Simulation summary

* NaAg2 (space group Fd-3m), (111) surface, ending in half a plane of Ag over Na: r2SCAN surface energy 0.68 J/m2
* Nd4Ni3O8 (space group I4/mmm), (105) surface, ending in half a plane of Nd2O over Ni: r2SCAN+U surface energy 1.29 J/m2
* triclinic NiV2O6(11-1), top layer 3 O, then Ni: r2SCAN+U surface energy 0.66 J/m2
* triclinic Sr6YMn(BO3)6(3-10) (space group P-1), top layer 2 O, then O: r2SCAN+U surface energy 1.20 J/m2
* BaPtGa (space group P213), (100) surface, ending in BaGa over Pt: r2SCAN surface energy 0.85 J/m2
* monoclinic Gd2ZnO4(100) (space group C2/m), top layer O, then O and Gd: r2SCAN surface energy 0.70 J/m2
* orthorhombic La(CN2)F(100) (space group Cmcm), top layer La(CN2)F, then La(CN2)F: r2SCAN surface energy 0.77 J/m2
* monoclinic C2H4LiO5P(021) (space group P21/c), top layer a half-occupied layer of H, then LiO: r2SCAN+rVV10 surface energy 0.37 J/m2